| Compound | Symmetry | Functional | Inversion energy by HSE06 (negative if inverted) [eV] | Band gap by HSE06 with spin-orbit coupling [eV] | Topological band gap by HSE06 [eV] |
|---|---|---|---|---|---|
| beta-gold monoselenide | C2/m, #12 | HSE06 with spin-orbit coupling | 1.22 | 0.00 | 0.00 |